compound, theory, remark, Zr_Al–V_Al pair migration barrier along [1-10] [eV], Zr_Al–V_Al pair migration barrier along [11-2] [eV]
Zr diffusion along the Σ3 (111)[1-10] symmetric tilt grain boundary in fcc Al, PBEsol, the same calculation in r2SCAN missed its lab check, 1.35, 1.35